Calculated properties

With r²SCAN, we obtain for MnZnSn2O6 (R3, rhombohedral) a net spin moment of 0.5 μB/atom. Calculations on Mg3Mn3Se4Te2 (P3m1) (+1% biaxial strain in the (0001) plane) with HSE (remark: not the ground state; without LO-TO splitting) yield a highest-frequency Γ mode without LO–TO splitting of 305 cm^-1.